DFT results

## La2MoWN6 in Pm
WC results
remark: doubtful: the cell and its end members may not have kept one structure
enthalpy of mixing ΔH_mix from the Pmc21 end members LaWN₃ and LaMoN₃: 1.943 meV atom⁻¹